Calculated properties

Calculations on Ru [P6_3/mmc] (under a constant hydrostatic pressure of 8 GPa, in tension along [0001], other stresses relaxed, stress and strain counted from the hydrostatic state) with r2SCAN meta-GGA (remark: not checked against measurements; in r2SCAN an instability sets in before the peak) yield an ideal tensile strength (ITS, first local maximum in true stress) of 59.0 GPa and a critical engineering strain εc at peak tensile stress of 17.5 %.
Calculations on H at the O position in corundum (Al2O3) (charge +1, no free-carrier scattering, 1e20 defects/cm³, averaged over directions) with HSE06 (partly with r²SCAN force constants) + T-matrix and Boltzmann transport (remark: the same calculation in r2SCAN missed its lab check on dopants that give free carriers; the defect's scattering is probably a little low) yield a reduction in lattice thermal conductivity at 300 K of 8.5 % and an extra thermal resistivity at T = 300 K of 2.5 m K/kW.
With GGA-PBEsol, we obtain for layered hexagonal (held flat) Al0.67Sc0.33N with Ge on 18.8% of the cation sites and compensating vacancies on 6.25% of the cation sites (stress-free, one quasi-random Al20Sc16Ge9N48 cell) (remark: the same calculation in HSE06 missed its lab check) a theoretical energy gap (counting any defect levels) of 1.82 eV.
Calculations on one N2 molecule in organosilicate glass (SiCOH) with two methyl groups to three Si (modelled as Si27C18O45H54) (at one cell's bottleneck, centred 1.8 Å from the nearest atom of the undisturbed glass, closest contact N to H 2.45 Å) with transition-state theory on r²SCAN+rVV10 (remark: not checked against measurements; the glass is a bond-switching model; the gas only turns or shifts at the saddle; the top is approximate, as no saddle converged; uncertain by an order of magnitude or more; a real film may be far more permeable) yield a log10 permeability coefficient (mol m⁻¹ s⁻¹ Pa⁻¹) for that cell at 25 °C, dilute gas of -17.6, a log10 permeability coefficient (mol m⁻¹ s⁻¹ Pa⁻¹) for that cell at 200 °C, dilute gas of -16.4 and a log10 permeability coefficient (mol m⁻¹ s⁻¹ Pa⁻¹) for that cell at 400 °C, dilute gas of -15.7.
With r²SCAN+rVV10, we obtain for the band of the Si-H stretch of SiH bonded to three Si (one mode per cell) at the reacting site after the step Si2H6(g) → Si2H5* + H* (at neighbouring atoms of two dimers in one row (bare Si and bare Ge)) on pristine Si(001)(2×1) (2.4 nm² cell) (remark: not checked against measurements; this method's intensities are noisy on Si and Ge, and weak ones by twofold or more; the product may have lower forms) a surface-normal component of the infrared intensity per cell of 12 km/mol.
Calculations on nitrogen substituting for oxygen in amorphous InGaZnO4 with a low density of 5.24 g/cm³ (at an O site originally bonded to Ga at 1.86 Å, Ga at 1.90 Å, Zn at 2.03 Å, Zn at 2.27 Å) with HSE06 (relaxed in HSE06) (remark: a learned potential made the glass; not checked against measurements, and a related check on crystals missed; the RPA puts such levels lower in energy; one site in one model; includes a lasting rearrangement of the glass) yield a (+1/-1) CTL below the CBM of 1.48 eV.
Calculations on a Zn atom (neighbours O at 1.91, 1.96 and 1.99 Å; H at 1.69 Å; nearest metal Zn at 2.87 Å; 1.69 Å from the defect) at interstitial H (charge -1; as H on metal; nearest metals Zn at 1.7 Å, Zn at 1.7 Å, Zn at 2.7 Å, In at 2.9 Å and Zn at 3.0 Å) in a-In–Ga–Zn–O with cation ratio In:Ga:Zn = 1:1:2 with r2SCAN meta-GGA (remark: not checked against measurements; a learned potential made the glass; usually not the lowest form at this charge; without the cell's charged background, about 0.2 eV higher per unit of positive charge; with the core hole its sign may differ) yield an initial-state Zn 1s binding energy relative to the average for zinc in the defect-free film of 0.20 eV and a change in the atom's initial-state Zn 1s binding energy on introducing the defect of 0.40 eV.
With scalar-relativistic r²SCAN, we obtain for an isolated C⁰–Ca⁰ atom pair (lowest electronic state found, spin-unrestricted) an excess of α over β electrons at an interatomic distance of 1.2 Å of 0.00, an excess of α over β electrons at an interatomic distance of 1.3 Å of 0.00, an excess of α over β electrons at an interatomic distance of 1.4 Å of 0.00, an excess of α over β electrons at an interatomic distance of 1.5 Å of 0.00, an excess of α over β electrons at an interatomic distance of 1.6 Å of 0.00 and an excess of α over β electrons at an interatomic distance of 1.8 Å of 2.